DFT results

When Ti4WIr3 in I4/mmm is calculated with LAK, the density of states within about 0.2 eV of the Fermi energy is 0.498 states/eV per atom. We ran r2SCAN on Mg2CdZnO4 in P4mm (under biaxial strain of -1.5% in the (001) plane) and found that its strain energy per atom is 2.668 meV per atom and its mean in-plane normal stress in the tension-positive convention is -2.561 GPa. We ran PBEsol on Sc2AgGa3 in Pmm2 (at p = 8 GPa) and found that its lowest q = 0 optical phonon frequency ν_opt (minus sign if imaginary) is 84.65 cm^-1. When Zr4ZnInN2 in P-6m2 is calculated with LDA, the cell volume per atom is 16 Å^3/atom. We ran LDA on MgY2Al in Fm-3m (remark: without LO-TO splitting) and found that its highest phonon wavenumber at q = 0 (without LO–TO splitting) is 243 cm^-1. We ran HSE06 on BeCdSSe in Pmc21 and found that its calculated Eg is 3.0 eV. When Al8P4As3Sb in P3m1 (-0.75% uniaxial strain along [11-20]) is calculated with r2SCAN, the unit cell dimension a is 3.976 Å, the unit-cell parameter c is 26.23 Å, the ρ is 3.190 g/cm3, the average nearest-neighbor distance is 2.411 Å, the shortest center-to-vertex distance in the Sb coordination polyhedron is 2.551 Å and the longest center-to-vertex distance in the Sb coordination polyhedron is 2.652 Å. We ran mBEEF on FrBiBr6 in R-3 (+0.75% biaxial strain in the (11-20) plane) and found that its calculated lowest direct band-gap energy E_dir is 0.727 eV. When Hg4SSe2Te in P-4m2 is calculated with PBEsol, the bulk elastic modulus is 51 GPa. We ran optB88-vdW on K3RbCl4 in Cmmm and found that its calculated Eg is 5.2 eV. We ran PBEsol on NiAs-type ScTe and found that its lowest q = 0 optical phonon frequency ν_opt (minus sign if imaginary) is 119.6 cm^-1. When LaTi2Al4 in I4/mmm is calculated with r2SCAN, the cell volume per atom is 19 Å^3/atom.